Simulation summary

silicon (100)-(2×1) with a single fluorine on each dimer atom, etch step (*Si)SiF3 + F(g) → *Si• + SiF4(g) (F• breaking the last Si-Si back bond; once the site has reacted with 2 F2; Ge in place of one of the site's Si neighbours), 1.18 nm² cell / r2SCAN+rVV10 (remark: this method missed its lab check on barriers; no saddle was found; semilocal DFT tends to lower or remove radicals' barriers) / ETS − EIS 0.00 eV
OH-terminated α-cristobalite SiO₂(101), 4.9 single SiOH/nm², reaction O-GaEt2* + H2O + H2O → O-GaEt(OH)* + C2H6 + H2O (co-reactant's ligand exchange; following O-H* + GaEt3 → O-GaEt2* + C2H6; the grafted Ga is bonded to one O and one OH of the surface), 1.63 nm² cell / RPBE//r2SCAN+rVV10 (remark: r2SCAN+rVV10 missed its lab check on barriers) / forward reaction barrier from the adsorbed state 1.07 eV / energy of the transition state above the separated reactants 0.20 eV / reverse activation energy from the adsorbed products 0.92 eV